tetragonal Ba₂SrTi₃O₉ [P4mm, tetragonal], under biaxial strain of -2.4% in the (001) plane
functional: PET-OMat-S (machine-learned potential)
elastic strain energy: 9.165 meV atom⁻¹
average of the two in-plane principal stresses (tension taken as positive): -3.671 GPa

AlNi [C2/m], on the lattice of AlCu
functional: DFT-PBE
DOS near EF (about ±0.2 eV): 0.445 states/eV per atom
average band velocity magnitude at EF: 4.992 10⁵ m/s

Ru5Rh [Pmm2]
functional: DFT (LDA)
DOS near EF (about ±0.4 eV): 0.910 states/eV per atom

BiInSe₃, free-standing 2D crystal, ε_biax = +3% in plane
functional: MACE-MPA-0 (machine-learned potential)
elastic strain energy: 13.51 meV atom⁻¹
mean in-plane stress (σxx + σyy)/2 (negative in compression): 2.337 N/m

rhombohedral GaAlN₂ [R3m, rhombohedral], under biaxial strain of +3% in the (0001) plane
functional: PW91
mh* (harmonic average over directions): 0.547 m₀
elastic strain energy: 26.02 meV atom⁻¹
average of the two in-plane principal stresses (tension taken as positive): 12.00 GPa

monoclinic Cd₂InVO₆ [C2/m, monoclinic], +1% [001] uniaxial strain
functional: DFT-PBEsol
calculated min. direct gap: 1.203 eV

Ir3Co7 [P3m1], at 10 GPa
functional: DFT (r2SCAN)
V/N: 11.7 Å3/atom

monoclinic Ba₂Sb₂O₅ [P2₁/c, monoclinic]
functional: DFT-PBE
remark: doubtful
mh* (harmonic average over directions): 1.336 m₀

hexagonal titanium monophosphide [P6̄m2, hexagonal]
functional: DFT-PBEsol
formation energy per atom: -1.07 eV per atom
measured: TiP (hexagonal, P63/mmc): formation enthalpy -283 kJ/mol, or -1.47 eV/atom (298 K)

orthorhombic PtFeSn₂O₆ [Cmmm, orthorhombic]
functional: PBE+U
V/N: 12.7 Å3/atom

orthorhombic TaWMo₂Se₈ [Pmm2, orthorhombic], under biaxial strain of +3% in the (010) plane
functional: GFN1-xTB (tight binding)
DOS near EF (about ±0.4 eV): 0.310 states/eV per atom
elastic strain energy: 17.88 meV atom⁻¹
average of the two in-plane principal stresses (tension taken as positive): 4.706 GPa

monoclinic Pt₂NiCu₃ [Cm, monoclinic], under biaxial strain of -2% in the (001) plane
functional: EAM (force field)
elastic strain energy: 9.690 meV atom⁻¹
average of the two in-plane principal stresses (tension taken as positive): -6.757 GPa

trigonal Ge₂BiInS₅ [P3m1, trigonal]
functional: DFT (LDA)
calculated min. direct gap: 0.674 eV

trigonal FeNi₅ [P3̄m1, trigonal], 2 GPa
functional: DFT-PBE
V/N: 10.9 Å3/atom

Zr₂SnPtSe₈, free-standing 2D crystal, uniaxially strained by +0.8% along a shortest lattice vector
functional: DFT (LDA)
IP: 5.65 eV

orthorhombic Fe₇Co [Cmmm, orthorhombic]
functional: MEAM (force field)
remark: without LO-TO splitting
highest phonon wavenumber at q = 0 (without LO–TO splitting): 298 cm^-1